Computed values

Crystal & Space group & System & Theory & Result \\
\hline
PtRuY$_2$(100) surface & P4/mmm & a half-occupied layer of RuPt termination above 2 Y & r²SCAN & electron work function 4.10 eV \\
CaMnB$_2$O$_6$(10$\bar{1}$4) surface & R$\bar{3}$ & O termination above O and B, from the bulk band edges & r2SCAN+U & conduction band minimum below the vacuum level 4.85 eV \\
Mo$_6$YSe$_8$(10$\bar{1}$1) surface & R$\bar{3}$ & a half-occupied layer of Y termination above Se & r²SCAN & displacement of surface yttrium atoms away from the middle of the slab -1.80 Å \\
Ga$_2$InCl$_7$(010) surface & Pna2$_1$ & Cl termination above a half-occupied layer of Cl and Cl & r2SCAN+rVV10 & isotropic surface stress f (tensile positive) 0.0 N/m \\